Simulation summary

| Compound | System | Theory | Remark | log10 of the desorption rate constant of the gaseous product in s⁻¹ at 250 °C | log10 of the forward rate per site in s⁻¹ at 250 °C, ignoring the reverse reaction |
|---|---|---|---|---|---|
| amorphous SiO2 with 4.1 OH per nm² | reaction O-H* + Ru(EtCp)2 → O-Ru(EtCp)* + EtCpH (Ru(EtCp)2 = bis(ethylcyclopentadienyl)ruthenium) at a full inhibitor layer of 1,3-diisopropylimidazol-2-ylidene (bound by IiPr + H* → C9H17N2*; 0.7 per nm²), 1.45 nm² cell, gas at 10 Pa | transition-state theory on r2SCAN+rVV10 | not checked against measurements; one patch of a glass that a learned potential made; the slab has a lower form; with estimated vibrations | -1.7 | -9.8 |